Simulation summary

tetragonal SnGe2SiS8 (P-4, No. 81) by GGA-PBEsol (remark: without LO-TO splitting) -> top zone-centre optical mode 528 cm^-1
K2MgZnSTe2 (Cm) by LDA -> average volume per atom 28.9 Å³/atom
Li4BaSb2 (R-3m) by r²SCAN -> density 3.904 g cm⁻³, avg. NN distance r_NN 2.910 Å, lattice parameter a 4.774 Å, length of lattice vector c 26.42 Å, average distance from the Sb site to its 7 nearest neighbors 2.892 Å
tetragonal KLiB2O4 (I-4, No. 82) by LDA -> directional harmonic mean hole mass ⟨1/m_h*⟩⁻¹ 2.079 m₀
tetragonal Sr2FeO2Cl2 (I4/mmm, No. 139) by r²SCAN+rVV10 -> ΔE_f -2.54 eV/atom
In2Al3N4Sb (R3m) by r²SCAN -> lowest Γ-point phonon frequency excluding acoustic modes (imaginary reported as negative) 14.14 cm^-1
rhombohedral Ag3VS3Se (R3m, No. 160) by HSE -> calculated band gap 1.67 eV
trigonal CsLiTeBr6 (P312, No. 149) by r²SCAN (remark: doubtful) -> directional harmonic mean hole mass ⟨1/m_h*⟩⁻¹ 8.264 m₀